a-InGaZnO4, In atom (neighbours O at 2.16, 2.17, 2.19, 2.20, 2.29 and 2.33 Å; nearest metal Zn at 3.04 Å; 5.35 Å from the defect) at an O vacancy (charge +1; the missing O was bonded to 2 In and 1 Zn; nearest metals In at 1.9 Å, In at 1.9 Å, Zn at 2.9 Å, Zn at 3.4 Å and Ga at 3.6 Å)
functional: LAK on r²SCAN geometries
remark: not checked against measurements; a learned potential made the glass; the isotropic part lacks core polarization; this form is never the stable one in HSE06
¹¹⁵In isotropic hyperfine coupling constant: 14.0 MHz
¹¹⁵In A-tensor principal value (smallest by absolute value): 13.0 MHz
principal value of A(¹¹⁵In) with the second-largest magnitude: 13.2 MHz
largest-magnitude eigenvalue of the In-115 hyperfine matrix: 16.0 MHz